Calculated properties

[r2SCAN+D4] Ag, C_i^×, cell size N_atoms = 27 (remark: doubtful: the k-mesh, or the interpolation on it, may be too coarse): density of states within about 0.4 eV of the Fermi energy = 0.304 states/eV per atom
[DFT (r2SCAN)] η2-AlCu in C2/m, No. 12: density of states within about 0.4 eV of the Fermi energy = 0.201 states/eV per atom
[rSCAN] TiN (titanium nitride): density of states within about 0.4 eV of the Fermi energy = 0.409 states/eV per atom
[DFT-PBE] CdSnS3 in R32 (remark: doubtful): density of states within about 0.4 eV of the Fermi energy = 0.029 states/eV per atom
[AM05] intermetallic TiWAl6 in C2/m, No. 12: density of states within about 0.4 eV of the Fermi energy = 0.305 states/eV per atom
[DFT (r2SCAN)] intermetallic Li2MgPb in Fm-3m, No. 225, Va_Li^×, cell size N_atoms = 32 (remark: doubtful): density of states within about 0.4 eV of the Fermi energy = 0.216 states/eV per atom
[GFN1-xTB (tight binding)] NbTi3O8 (niobium titanium oxide) in P2/m, No. 10, Va_O^× (site 3 of 4), cell size N_atoms = 24: density of states within about 0.4 eV of the Fermi energy = 0.527 states/eV per atom
[rev-vdW-DF2] Ti5NbN6 in C2/m: density of states within about 0.4 eV of the Fermi energy = 0.411 states/eV per atom
[AM05] ordered Zr0.5Ti0.5Ga0.25Al0.75 in P2/m, No. 10: density of states within about 0.4 eV of the Fermi energy = 0.808 states/eV per atom
[DFT-PBE] TiNbO4 in I-4m2 (remark: doubtful): density of states within about 0.4 eV of the Fermi energy = 0.511 states/eV per atom, spin polarization around the Fermi energy = 53.59 %
[PW91] intermetallic SrAg5 in P6/mmm, No. 191: density of states within about 0.4 eV of the Fermi energy = 0.395 states/eV per atom
[DFT (LDA)] intermetallic AuAl in P2_1/m, No. 11, (010) surface plane, 3.5 Å thick (remark: doubtful): density of states within about 0.4 eV of the Fermi energy = 0.420 states/eV per atom